Computed values

At the r2SCAN with semicore states level, a Ga atom (bonded to 5 O at 1.82 to 2.29 Å) in amorphous In-Ga oxide (In:Ga = 1:2) (defect-free, quenched sample 3) (remark: such values missed their lab check; a learned potential made the glass; the sign means little, as η is near 1) shows a ⁷¹Ga C_Q of -25.6 MHz.
According to LAK on r2SCAN geometries, a Ga atom (bonded to 4 O at 1.80 to 1.86 Å) in amorphous InGaZnO_x (In/Ga/Zn molar ratio 2/1/2) (defect-free, quenched sample 6) (remark: such values missed their lab check; a learned potential made the glass) has a ⁷¹Ga C_Q of -16.0 MHz.
At the HSE06 on r2SCAN geometries level, a Ga atom (bonded to 4 O; 3.90 Å from the defect) at an O vacancy with one H 3.7 Å away (charge -1; as H on metal; the missing O was bonded to 1 In and 2 Zn; the metals nearest to the vacant site are In at 1.7 Å, Zn at 1.8 Å, Zn at 1.9 Å, Zn at 2.5 Å and Zn at 3.2 Å) in amorphous InGaZnO4 of low density (5.24 g/cm³) (remark: such values missed their lab check; a learned potential made the glass; metals trap two of the electrons, and in HSE06 such forms are almost never as stable as charge +1; the sign means little, as η is near 1) shows a ⁷¹Ga C_Q of 15.8 MHz.
At the LAK on r2SCAN geometries level, a Ga atom (bonded to 4 O; 3.07 Å from the defect) at interstitial H (charge -1; as a hydroxyl; nearest metals Zn at 2.4 Å, Ga at 2.4 Å, Zn at 2.4 Å, Zn at 2.7 Å and Ga at 3.1 Å) in amorphous InGaZnO_x (In/Ga/Zn molar ratio 2/1/3) (remark: such values missed their lab check; a learned potential made the glass; it may ionize in a larger cell; metals trap two of the electrons, and in HSE06 such forms are almost never as stable as charge +1) shows a ⁷¹Ga C_Q of 12.2 MHz.
At the LAK on r2SCAN geometries level, a Ga atom (bonded to 5 O; 3.70 Å from the defect) at an O vacancy holding two H (charge 0; as two H on metals; the missing O was bonded to 3 Ga; nearest metals Ga at 1.6 Å, Ga at 2.1 Å, Ga at 2.4 Å, In at 3.3 Å and Ga at 3.4 Å) in indium gallium oxide (amorphous, 1 In per 1 Ga) (remark: such values missed their lab check; a learned potential made the glass; includes a lasting rearrangement of the glass) shows a ⁷¹Ga C_Q of -27.0 MHz.
According to HSE06 on r2SCAN geometries, a Ga atom (bonded to 5 O; 3.71 Å from the defect) at interstitial H (charge -1; as H on metal; nearest metals Ga at 1.6 Å, Ga at 1.8 Å, Ga at 2.8 Å, Ga at 2.8 Å and Ga at 3.0 Å) in Ga2O3 (amorphous) (remark: such values missed their lab check; a learned potential made the glass; usually not the lowest form at this charge; includes a lasting rearrangement of the glass) has a ⁷¹Ga C_Q of -18.9 MHz.
According to LAK on r2SCAN geometries, a Ga atom (bonded to 5 O; 3.90 Å from the defect) at an O vacancy (charge 0; the missing O was bonded to 1 In, 2 Ga and 1 Zn; nearest metals Ga at 1.5 Å, Zn at 1.8 Å, In at 2.3 Å, Ga at 2.8 Å and Zn at 3.1 Å) in amorphous In-Ga-Zn oxide (In:Ga:Zn = 1:4:1) (remark: such values missed their lab check; a learned potential made the glass) has a ⁷¹Ga C_Q of -21.3 MHz.
At the LAK on r2SCAN geometries level, a Ga atom (bonded to 4 O; 3.43 Å from the defect) at an O vacancy holding one H (charge -1; as H on metal; the missing O was bonded to 1 In and 2 Zn; nearest metals Zn at 1.8 Å, Zn at 2.0 Å, In at 2.1 Å, In at 3.3 Å and Ga at 3.4 Å) in amorphous InGaZnO_x (In/Ga/Zn molar ratio 3/1/2) (remark: such values missed their lab check; a learned potential made the glass; it may ionize in a larger cell; metals trap two of the electrons, and in HSE06 such forms are almost never as stable as charge +1) shows a ⁷¹Ga C_Q of 22.0 MHz.
According to DFT (r2SCAN), a Ga atom (bonded to 4 O; 3.29 Å from the defect) at interstitial H (charge -1; as H on metal; nearest metals Zn at 1.6 Å, Zn at 2.2 Å, Zn at 2.4 Å, Zn at 2.8 Å and Ga at 2.8 Å) in gallium zinc oxide (amorphous, 1 Ga per 1 Zn) (remark: such values missed their lab check; a learned potential made the glass; usually not the lowest form at this charge; includes a lasting rearrangement of the glass) has a ⁷¹Ga C_Q of -16.9 MHz and a quadrupole asymmetry parameter η of 0.45.
At the DFT (r2SCAN) level, a Ga atom (bonded to 4 O; 3.71 Å from the defect) at an O vacancy (charge +2; the missing O was bonded to 1 In and 2 Ga; nearest metals Ga at 2.2 Å, Ga at 2.4 Å, Ga at 2.8 Å, Ga at 2.8 Å and In at 2.9 Å) in amorphous In-Ga oxide (In:Ga = 1:5) (remark: such values missed their lab check; a learned potential made the glass) shows a ⁷¹Ga C_Q of 14.9 MHz and a quadrupole asymmetry parameter η of 0.61.
At the r2SCAN with semicore states level, a Ga atom (bonded to 4 O at 1.79 to 1.89 Å) in amorphous InGaZnO_x (In/Ga/Zn molar ratio 1/3/6) (defect-free, quenched sample 5) (remark: such values missed their lab check; a learned potential made the glass; the sign means little, as η is near 1) shows a ⁷¹Ga C_Q of -22.3 MHz.
At the LAK on r2SCAN geometries level, a Ga atom (bonded to 4 O at 1.84 to 1.90 Å) in gallium zinc oxide (amorphous, 5 Ga per 1 Zn) (defect-free, quenched sample 5) (remark: such values missed their lab check; a learned potential made the glass) shows a ⁷¹Ga C_Q of 20.9 MHz.
According to DFT (r2SCAN), a Ga atom (bonded to 4 O; to 5 O without the defect; 2.36 Å from the defect) at an O vacancy (charge 0; the missing O was bonded to 2 In and 2 Ga; nearest metals In at 1.9 Å, Ga at 1.9 Å, Ga at 2.4 Å, In at 2.4 Å and In at 3.6 Å) in amorphous InGaZnO_x (In/Ga/Zn molar ratio 2/3/1) (remark: such values missed their lab check; a learned potential made the glass) has a ⁷¹Ga C_Q of 13.9 MHz and a quadrupole asymmetry parameter η of 0.83.
At the LAK on r2SCAN geometries level, a Ga atom (bonded to 4 O at 1.82 to 1.88 Å) in amorphous In-Ga-Zn oxide (In:Ga:Zn = 1:1:2) (defect-free, quenched sample 8) (remark: such values missed their lab check; a learned potential made the glass) shows a ⁷¹Ga C_Q of -17.2 MHz.
At the LAK on r2SCAN geometries level, a Ga atom (bonded to 4 O; 2.64 Å from the defect) at an O vacancy (charge +2; the missing O was bonded to 2 Ga and 1 Zn; nearest metals Ga at 1.9 Å, Zn at 2.1 Å, Ga at 2.6 Å, Ga at 3.2 Å and Zn at 3.3 Å) in amorphous InGaZnO_x (In/Ga/Zn molar ratio 1/3/2) (remark: such values missed their lab check; a learned potential made the glass) shows a ⁷¹Ga C_Q of -14.8 MHz.
According to r2SCAN with semicore states, a Ga atom (bonded to 5 O at 1.84 to 2.06 Å) in amorphous InGaZnO_x (In/Ga/Zn molar ratio 1/2/1) (defect-free, quenched sample 7) (remark: such values missed their lab check; a learned potential made the glass) has a ⁷¹Ga C_Q of -14.4 MHz.